## W5Ta (Cmmm)
EAM (force field) results
G_Hill: 137.5 GPa
VRH Young's modulus: 355.8 GPa
VRH Poisson's ratio: 0.293
polycrystalline longitudinal elastic wave velocity v_l: 4.995 km/s
polycrystalline transverse sound velocity: 2.700 km/s
Debye temperature (elastic): 355.0 K